DFT results

Q: What does r²SCAN+rVV10 give for the ligand transfer F* + NbCl5 → Cl* + NbFCl4, which hands Cl to a top Li atom (originally bonded to 5 F) on (100) LiF surface (1.18 nm² cell)?
A: The length of the new Cl-Li bond in the product is 2.37 Å.